[HSE] KCuO (I4/mmm), +3% biaxial strain in the (001) plane, other dimensions held: average nearest-neighbour interatomic distance = 2.154 Å, shortest center-to-vertex distance in the Cu coordination polyhedron = 1.838 Å, largest Cu–ligand distance in the first coordination shell = 1.838 Å
[r²SCAN] Ba2Ni2In intermetallic (R-3m): N(E) within ~0.2 eV of EF = 0.943 states/eV per atom, second-order elastic constant C11 = 61.73 GPa, second-order elastic constant C12 = 30.54 GPa, second-order elastic constant C13 = 3.35 GPa, second-order elastic constant C33 = 25.30 GPa, second-order elastic constant C44 = -4.34 GPa
[mBEEF] ordered AgCdInTe0.5Se2.5 (P1), same cell size and shape as Ag2Zn2In2TeSe5 (remark: doubtful: the cells may differ in a second way, such as a distortion that only some of them made, so their differences needn't come from the stated change): calculated minimum direct band gap = 0.506 eV
[WC] Pt6AgSb (platinum silver antimonide) (Fm-3m): N(E) within ~0.2 eV of EF = 0.757 states/eV per atom
[GGA-PBEsol] ReO3-type CaHfF6 (remark: without LO-TO splitting): highest-frequency Γ mode without LO–TO splitting = 642 1/cm
[HSE] RaHfO3 (radium hafnium oxide) (Pm-3m): conduction-band effective mass = 0.48 m₀
[SCAN+rVV10] Pt2 Se4 Te2 V1 (C2/m): net spin moment = 0.20 μB per atom
[HSE] MgScCu4 (F-43m), +1% uniaxial strain along [111]: frequency of the lowest Γ-point optical mode (negative values denote imaginary frequencies) = 105.4 1/cm